DFT results

In2Ga2NSb3 (R3m) by DFT (r2SCAN) -> density of states within about 0.2 eV of the Fermi energy 0.202 states/eV per atom
NbMoSe4 (Cm) by GFN1-xTB (tight binding) -> density of states within about 0.2 eV of the Fermi energy 0.709 states/eV per atom